DFT results

crystal	symmetry	system	theory	remark	result
amorphous CaMgSi2O6	-	reaction Mg-O + H2O → Mg-OH + H-O of one molecule with one Mg-O bond, at one 2.01 Å bond picked as typical, with the attacked Mg bonded to 6 O, and the leaving O to 1 Si, 2 Mg and 1 Ca at angles of 100°, 110° and 126° to the bond, with the molecule beside it, before it reacts	r2SCAN+rVV10	a learned potential made the glass; other bonds change too	distance between the attacked Mg and the leaving O 2.00 Å; d(Mg–O) between the attacked atom and the O from the molecule 3.17 Å; distance between the O of the molecule and the transferred H 1.01 Å; distance between the leaving O and the transferred H 1.53 Å
6.25 cat.% Y-doped tetragonal (P42/nmc) HfO2 with charge-compensating vacancies on 1.56% of the oxygen sites and the dopants filling consecutive cation planes perpendicular to the c axis of the polar phase	-	relaxed lattice, Hf30Y2O63 simulation cell	r2SCAN+rVV10	not checked against measurements	pseudocubic short-axis length 5.071 Å; intermediate pseudocubic lattice parameter 5.076 Å; longest pseudocubic lattice parameter 5.156 Å
gaseous SnEt3⁺	-	singlet, cation of: triethyltin	ωB97X-D3(BJ)	-	Hirshfeld partial charge on tin 0.80 e; Hirshfeld charge on each ethyl group 0.07 e
gaseous AlH(OSiMe3)⁻	-	singlet, anion of: hydrido(trimethylsiloxo)aluminium	ωB97X-D3(BJ)	-	Hirshfeld partial charge on aluminum -0.21 e; q_Hirshfeld(terminal H on central Al) -0.26 e; Hirshfeld charge on the trimethylsiloxo ligand -0.53 e
W (wolfram)	Im-3m	vacancy-assisted Co migration, replacing tungsten, with a tungsten-site vacancy as its partner	r2SCAN	-	Q_Bader(Co), lowest-energy state -0.12 e; Co magnetic moment in the lowest-energy configuration 1.80 Bohr magnetons; relaxation volume in the lowest-energy state -8.4 Å3; nearest cobalt-tungsten separation in the lowest-energy state 2.71 Å
Pd2Al3	P-3m1	interstitial Pd	RPBE	the same calculation in r2SCAN missed its lab check on diffusion in compounds; a lower path may exist	activation energy for migration along [001] 4.10 eV; c-axis diffusion activation energy Q, E_f + Em, stoichiometric composition at 300 °C 4.61 eV
clean TiN(100) surface	-	reaction Ru(dmbd)(CO)3 → Ru(dmbd)(CO)2* + CO* (Ru(dmbd)(CO)3 = tricarbonyl(2,3-dimethylbutadiene)ruthenium) at a full inhibitor layer of butylphosphonic acid (bound by BuPO3H2 → PC4H10O3* + ½ H2; 5.6 per nm²), 1.78 nm² supercell	rev-vdW-DF2//r2SCAN+rVV10	not checked against measurements; a surface atom is drawn up, over an unknown barrier; from a constrained structure, not a true saddle; its electronic state is in doubt	transition-state energy relative to the separated reactants 10.85 eV; reaction barrier from the adsorbed state 11.24 eV; shift of the transition-state energy by the inhibitor, inhibited less uninhibited surface, each at its best site 11.41 eV
AlN(10-10), with one OH on each top Al and one H on each top N, after adsorbing 8.6 HF per nm²	-	removal of one surface atom as NH3(g), 0.93 nm² surface cell	RPBE//r2SCAN+rVV10	not checked against measurements; a rebuilt layer, which a real surface needn't reach; an upper bound; the starting surface has a lower form	energy required for removal at the least strongly held site found, any ligands being taken from the surface 0.16 eV
breaking of the Si–O bond by aqueous HF in a Si(NHSiH3)(OSiH3)(OH)-OSiH3 cluster representing silicon oxynitride	-	plus 3 explicit H2O, etchant conc. 1 M, proceeding associatively on a path other than the lowest found	ωB97M-V/SMD//B3LYP-D4	this method missed its lab check; a structure keeps a stray imaginary mode	activation free energy at 25 °C (largest rise from the reactants or any earlier minimum) 56.0 kJ mol⁻¹
Ru (elemental ruthenium)	P63/mmc	freestanding 1.17-nm-thick (10-10)-oriented thin film, ordered nitrogen adlayer of 8.7 atoms per nm² on top of a slab of 10 atomic layers, each face cut at a plane of ruthenium 0.78 Å above the next plane	r2SCAN	magnetic here, unlike the bulk, perhaps spuriously; functionals differ widely on its moments	largest local magnetic moment on any atom 0.47 Bohr magnetons; lowest signed atom-resolved magnetic moment (positive along the largest moment) -0.01 Bohr magnetons; net magnetic moment per 11-atom cell (sum of atomic moments) 0.64 Bohr magnetons
a free-standing (010) film of 6 cation layers cut from polar orthorhombic (Pca21) ZrO2	-	polar axis c, with 1 H2O taken up on each face per 27 Å² cell	HSE06 on r2SCAN+rVV10 geometries	the same calculation in r2SCAN+rVV10 missed its lab check	surface energy γ (mean of both faces, relative to the crystal and free H2O at 0 K) 0.75 J/m2; ΔE per adsorbed H2O with respect to the clean film (negative when adsorption is favored) -1.665 eV
adsorbed cyclo-CH2CH2CH2CH2CH2 on the (0001) surface of cobalt	-	-	rev-vdW-DF2	this method missed its lab check	energy of adsorption (negative = exothermic) -0.51 eV; formation energy with CH4(g) and H2(g) as reference states 2.95 eV
Pd solute at the Σ13 (510)/[001] symmetrical tilt grain boundary of bcc Mo	-	on a Mo site at a distance of 2.2 Å from the grain boundary plane, 1 solute atom per 0.76 nm² of boundary	r2SCAN	this method missed its lab check	E_seg relative to a substitutional site in bulk Mo (negative if bound) -0.74 eV
rutile TiO2 with 2 Al for Ti and 1 O vacancy in 8 formula units	-	lowest arrangement found, (100) film clamped to the lattice of RuO2, space group P1	r2SCAN+rVV10	not checked against measurements; functionals give different space groups	normalised weight w_O at the valence band edge 0.98; Ti weight at the conduction band minimum (CBM) 0.91; O weight at the conduction band minimum (CBM) 0.09
the reaction COH* → OH* + C* on Ni-terminated δ-Ni2Si(100) (axes b < a < c)	-	-	harmonic transition-state theory on RPBE//rev-vdW-DF2	-	log10 of the forward rate constant in s⁻¹ at 200 °C 0.5; log10 of the forward rate constant in s⁻¹ at 300 °C 2.7; log10 of the forward rate constant in s⁻¹ at 400 °C 4.2; 300 °C reverse rate constant per site at unit coverages, log10(k/s⁻¹) 1.1
asymmetric 44.4° grain boundary (1 -11 5)/(-1 -1 1) (Σ21) in CsCl-type RuAl	-	-	r2SCAN + Landauer transport	this method missed its lab check on pure metals' clean boundaries; a form of nearly equal energy has another resistance; may not be converged	RA 1.47 fΩ m²; electron reflection coefficient R (mean), (1 -11 5) side incidence 66.0 %; electron reflection coefficient R (mean), (-1 -1 1) side incidence 67.2 %; ballistic Landauer conductance per unit area 0.4533 ×10¹⁵ S/m²
V_O-2H complex in a-InGaO with In:Ga = 3:1	-	site average	HSE06 (relaxed in HSE06) + transition-state theory with r2SCAN prefactors	a learned potential made the glass; not checked against measurements; in r2SCAN it would probably ionise first at some sites; a larger cell would probably lower r2SCAN's barrier at most sites	log10 rate constant (s⁻¹) for the lowest-barrier conversion of two metal-bound H into one metal-bound H and a hydroxyl, q = 0, T = 100 °C -1.3; log10 rate constant (s⁻¹) for the lowest-barrier conversion of two metal-bound H into one metal-bound H and a hydroxyl, q = 0, T = 250 °C 2.9; log10 rate constant (s⁻¹) for the lowest-barrier conversion of two metal-bound H into one metal-bound H and a hydroxyl, q = 0, T = 400 °C 5.2
polar Pca2₁ Hf0.5Zr0.5O2 with cation-site fractions of 6.25% La and 6.25% Ta	-	(001)-oriented film, ε = -2% (biaxial), one Hf14Zr14La2Ta2O64 special quasirandom structure, monodomain, x1 along the long cell axis, x3 along P referenced to fluorite	r2SCAN+rVV10	not checked against measurements	piezoelectric tensor component e33 -1.09 C/m2; piezoelectric tensor component e31 -0.98 C/m2; piezoelectric tensor component e32 -1.55 C/m2; piezoelectric tensor component e15 -0.03 C/m2; piezoelectric tensor component e24 0.91 C/m2
InGaZnO4 with an amorphous structure	-	Zn atom (with a share of the trapped electrons; neighbours O at 1.93, 1.99 and 2.12 Å; nearest metal In at 2.69 Å; 2.92 Å from the defect) at interstitial H (charge -1; as a hydroxyl; nearest metals Ga at 2.5 Å, In at 2.6 Å, Zn at 2.8 Å, Zn at 2.9 Å and In at 3.1 Å)	HSE06 on r2SCAN geometries	such values missed their lab check; a learned potential made the glass; it may ionize in a larger cell; metals trap two of the electrons, and in HSE06 such forms are almost never as stable as charge +1	C_Q(⁶⁷Zn) 34.0 MHz; η (EFG) 0.60
the gas-phase dissociative ionization e⁻ + GaMeF2 → GaMeF⁺ + F + 2 e⁻	-	-	CCSD(T)//ωB97X-D3(BJ)	not checked against measurements	thermochemical reaction threshold ΔE(0 K) 12.89 eV
the gas-phase dissociation MoCl2(OMe) → MoCl2 + OCH3	-	-	ωB97M-V//ωB97X-D3(BJ)	not checked against measurements	bond cleavage energy at 0 K 3.79 eV
O in place of one Cu atom 4.1 Å below the Cu(111) surface	-	O relaxes off the site	r2SCAN+rVV10 on rescaled rev-vdW-DF2 geometries	the same calculation in rev-vdW-DF2 missed its lab check on pure metals	incorporation energy of O in place of Cu (vs. gaseous H2O less H2 for O, crystalline Cu for the removed atom) 2.67 eV
gas-phase ion-pair formation e⁻ + SnCl2(OMe2) → SnCl2⁻ + Me2O⁺ + e⁻	-	-	B2GP-PLYP-D3(BJ)//ωB97X-D3(BJ)	not checked against measurements	thermochemical reaction threshold ΔE(0 K) 9.04 eV
O diffusion along the coincidence interface of Cu(111) with bcc Ta(110)	-	14:10 lattice match, 10.2° rotation, strains of 3.1% and -2.7% in Ta	r2SCAN	this method missed its lab check; an idealized interface	O interstitial migration barrier along [-101] 1.80 eV; O interstitial migration barrier along [1-21] 1.80 eV
amorphous Ga2O3	-	O atom (bonded to 3 Ga at 1.80 to 1.92 Å) (the lower in coupling of 2 such), defect-free, quenched sample 2	r2SCAN	such values missed their lab check; a learned potential made the glass	¹⁷O quadrupole coupling C_Q (eQV_zz/h) 4.31 MHz; η (EFG) 0.14
4H-carborundum	-	W in an interstitial position, 4H polytype, charge +3, spin 1/2, about Cs symmetry, nucleus: C with 4 Si at 1.89 to 2.04 Å and 1 W at 2.17 Å, 2.17 Å from the atom with the most spin, mean of 2 alike	DD-PBE0 on HSE06 geometries	-	isotropic HFCC for ¹³C 1.14 MHz; dipolar ¹³C hyperfine coupling constant T (A∥ = a_iso + 2T) 5.48 MHz; atomic spin population (Voronoi partitioning) 0.057 electrons
[Ni(C4H3O6)(H2O)3]- in aqueous media	-	octahedral, triplet, ligand bound by 1 alcohol O and 2 carboxyl O, protonated at alcohol O; ligand, in any protonation state: L-tartrate	ωB97M-V/SMD//B3LYP-D4 with no outer waters	-	HOMO energy -8.564 eV; LUMO eigenvalue (state may have diffuse character) 0.684 eV; continuum solvation energy -454.3 kJ mol⁻¹; electric dipole moment with respect to the center of mass 22.11 D
Y2Au2In	P4/mbm	cell and coordinates from the r²SCAN meta-GGA	PBEsol	-	ρ₀λ product along a (constant mean free path approximation) 23.9 ×10⁻¹⁶ Ω m²; product of bulk resistivity and electron mean free path for current along c, with constant mean free path 9.35 ×10⁻¹⁶ Ω m²; ρλ (constant λ, from direction-averaged σ) 15.7 ×10⁻¹⁶ Ω m²
gaseous YCl2(NHMe)	-	name: dichloro(methylamido)yttrium	binary-encounter-Bethe (BEB) theory on Hartree-Fock orbitals with an ωB97M-V threshold	not checked against measurements; Hartree-Fock's electronic state may differ from DFT's	Maxwellian electron-impact ionization rate coefficient at Te = 2 eV 4e-16 m³/s; Maxwellian electron-impact ionization rate coefficient at Te = 3 eV 3.3e-15 m³/s; Maxwellian electron-impact ionization rate coefficient at Te = 5 eV 2.2e-14 m³/s; Maxwellian electron-impact ionization rate coefficient at Te = 10 eV 1.1e-13 m³/s
CH3CHCH(a) → CH3CCH(a) + H(a) on CoSi2(110)-Co/Si	-	-	RPBE//rev-vdW-DF2	not checked against measurements	reaction energy at infinite separation of the adsorbed species 0.28 eV
isolated system of one neutral antimony atom and one neutral lutetium atom	-	most stable electronic state found	scalar-relativistic r2SCAN	-	splitting between the two lowest-energy electron configurations found (R = 1.5 Å) 0.40 eV; splitting between the two lowest-energy electron configurations found (R = 1.6 Å) 0.81 eV; splitting between the two lowest-energy electron configurations found (R = 1.8 Å) 0.94 eV; splitting between the two lowest-energy electron configurations found (R = 2 Å) 0.95 eV; splitting between the two lowest-energy electron configurations found (R = 2.4 Å) 0.58 eV
Nd-doped wurtzite GaN with Nd on 16.7% of cation sites	-	unstressed single-domain crystal, disorder represented by a single Ga40Nd8N48 quasirandom cell	LDA	not checked against measurements	piezoelectric tensor component e33 1.13 C/m2; piezoelectric tensor component e31 -0.59 C/m2; piezoelectric tensor component e15 -0.42 C/m2; e31,f piezoelectric coefficient of a substrate-clamped film -1.02 C/m2